Formula  Symmetry  Case  Method  Remark  IP [eV]  lab value
aluminum sulfide (Al2S3)  R-3c  (10-10) surface plane, film thickness 3.5 Å  DFT-LDA  -  6.2  -
Ga2TeSe  R3m  atomically thin sheet, 4 monolayers  HSE06@PBE  doubtful  5.6  -
BaPI  Cc  (010) surface plane, film thickness 5.1 Å  revPBE+D3(BJ)  doubtful: the cells may differ in a second way, such as a distortion that only some of them made, so their differences needn't come from the stated change  3.7  -
K4NaCl5  R-3m  (11-20) surface plane, film thickness 4.4 Å  WC  -  5.8  -
zirconia (ZrO2)  Pca21  (100) surface plane, film thickness 13.3 Å  GGA-PBEsol  -  7.2  -
AuYS2  P3m1  (11-20) surface, 11.0 Å film  revPBE  -  4.0  -
SnSi2CGe2  Cm  (010) surface, 7.4 Å film  PBEsol+D3(BJ)  -  4.6  -
GeSi3  P2/m  (001) surface, 20.1 Å film, hydrogen-capped  revPBE  -  4.3  -
thortveitite-type indium disilicate  -  (110) surface plane, film thickness 15.6 Å  GGA-PBE  -  7.3  -
Ge2Si3  C2/m  (110) surface, 7.7 Å film, hydrogen-capped  GGA-PBEsol  -  4.8  -
HgTe  F-43m  (110) surface, 9.2 Å film  HSEsol  -  5.4  HgTe (F-43m): ionisation energy 5.5 eV (photoelectric threshold)
6R-lead iodide  -  atomically thin sheet, 1L nanosheet  HSE  -  6.9  -
SnGeO4  P21/c  (001) surface plane, film thickness 9.9 Å  GGA-PBE  -  7.5  -
C  Fd-3m  (110) surface, 3.8 Å film, hydrogen-capped  BLYP  -  3.9  -
Ge3Si  P63mc  (10-10) surface plane, 13.7 Å thick hydrogen-passivated film  GGA-PBEsol  -  4.3  -
HfSiC2  P3m1  (11-20) surface plane, film thickness 8.3 Å  HSE06@PBE  -  4.2  -